formula  symmetry  theory  remark  ΔH$_f$ [eV per atom]
Ga4PAs2Sb  Amm2  hybrid DFT (HSE06)  doubtful: it includes the strain energy of another functional's geometry  -0.38
hexagonal Mg$_3$AlB$_8$  No. 191  MS-B86bl  -  -0.15